Calculated properties

[r2SCAN+rVV10] La/Ta co-doped tetragonal Hf0.5Zr0.5O2 (P42/nmc) with 6.25% La and 6.25% Ta on the cation sites, zero pressure, one Hf14Zr14La2Ta2O64 SQS: V per cation = 33.96 Å³
[r2SCAN+rVV10] Sc/Nb co-doped tetragonal ZrO2 (P42/nmc) with 12.5% Sc and 12.5% Nb on the cation sites, zero pressure, one Zr24Sc4Nb4O64 SQS: V per cation = 33.28 Å³
[r2SCAN+rVV10] polar orthorhombic (Pca21) HfO2 with Ca on 3.12% of the cation sites and compensating vacancies on 1.56% of the O sites, (001) film at +3% biaxial strain, one quasi-random Hf31CaO63 cell, uniform polarization reversal with the polar and spacer layers swapping roles: saddle-point volume per cation site = 34.83 Å³, calculated bandgap (at the transition state) = 4.11 eV
[r2SCAN+rVV10] Al-doped monoclinic ZrO2 (P21/c) with Al on 6.25% of cation sites and charge-compensating vacancies on 1.56% of O sites, Zr30Al2O63 SQS supercell, one configuration, matched to the polar phase's (001) plane at -3% biaxial strain, own lowest-energy orientation: V per cation = 33.50 Å³, average in-plane stress (positive = tensile, negative = compressive) = -12.1 GPa
[r2SCAN+rVV10] wurtzite GaN co-doped with Ca (25% of cation sites) and Si (25% of cation sites), zero pressure, one Ga24Ca12Si12N48 SQS: V per cation = 24.08 Å³, c-to-a ratio = 1.578, u_avg (wurtzite internal parameter) = 0.3848
[r2SCAN+rVV10] non-polar orthorhombic (Pbcn) HfO2 with Zr on 75% of the cation sites, stress-free, one quasi-random Zr24Hf8O64 cell: V per cation = 36.76 Å³
[r2SCAN+rVV10] wurtzite-type AlN doped with calcium on 8.33% of the cation sites and oxygen on 8.33% of the anion sites, zero pressure, one Al44Ca4N44O4 SQS: V per cation = 21.58 Å³, c-to-a ratio = 1.584, u_avg (wurtzite internal parameter) = 0.3853
[r2SCAN+rVV10] Hf0.5Zr0.5O2:Gd (Pca2₁, 6.25% cation-site substitution, 1.56% of O sites vacant for charge balance), biaxially strained (-2%) (111) film, single Hf15Zr15Gd2O63 SQS, coherent polarization reversal, O-crossing path through Pbcm (cation planes traversed) (remark: 4f levels left out): saddle-point volume per cation site = 32.67 Å³, calculated bandgap (at the transition state) = 3.84 eV
[r2SCAN+rVV10] (La, Gd)-codoped HfO2 in the antipolar Pbca structure (6.25% and 6.25% cation substitution, respectively, with compensating vacancies at 3.12% of O sites), zero pressure, one Hf28La2Gd2O62 SQS: V per cation = 34.21 Å³
[r2SCAN+rVV10] Sn-alloyed polar Pca2₁ HfO2 with Sn on 12.5% of cation sites, 0 GPa, one Hf28Sn4O64 quasirandom supercell, spatially uniform +P to −P switching, tetragonal pathway (remark: the tetragonal structure is no minimum here, so the path may pass by others): saddle-point volume per cation site = 33.31 Å³, calculated bandgap (at the transition state) = 4.32 eV
[r2SCAN+rVV10] Ti-alloyed polar Pca2₁ Hf0.5Zr0.5O2 with Ti on 6.25% of cation sites, Hf15Zr15Ti2O64 SQS supercell, one configuration, matched to the polar phase's (111) plane at 0% biaxial strain, own lowest-energy orientation: V per cation = 33.20 Å³, average in-plane stress (positive = tensile, negative = compressive) = -0.2 GPa
[r2SCAN+rVV10] tetragonal (P42/nmc) Hf0.5Zr0.5O2 with Lu on 6.25% of the cation sites and Ta on 6.25% of the cation sites, stress-free, one quasi-random Hf14Zr14Lu2Ta2O64 cell: V per cation = 33.39 Å³
[r2SCAN+rVV10] HfO2:In (Pca2₁, 12.5% cation-site substitution, 3.12% of O sites vacant for charge balance), stress-free, one Hf28In4O62 SQS, homogeneous ferroelectric reversal, oxygen shifting across the cation planes via the Pbcm phase: saddle-point volume per cation site = 32.95 Å³, calculated bandgap (at the transition state) = 3.64 eV
[r2SCAN+rVV10] wurtzite AlN co-doped with Zn (16.7% of cation sites) and Ti (16.7% of cation sites), (0001) film, in-plane biaxial strain -2%, a single quasi-random Al32Zn8Ti8N48 configuration: V per cation = 21.26 Å³, c-to-a ratio = 1.647, u_avg (wurtzite internal parameter) = 0.3763, average in-plane stress (positive = tensile, negative = compressive) = -8.3 GPa
[r2SCAN+rVV10] wurtzite AlN with P on 8.33% of the anion sites, stress-free, Al48P4N44 cell: V per cation = 22.00 Å³, c-to-a ratio = 1.600, u_avg (wurtzite internal parameter) = 0.3824
[r2SCAN+rVV10] charge-compensated Pb-doped tetragonal ZrO2 (P42/nmc) with Pb on 9.38% of cation sites and vacancies on 4.69% of O sites, zero pressure, one Zr29Pb3O61 SQS (remark: the tetragonal cell is distorted, and is tetragonal only on average): V per cation = 34.25 Å³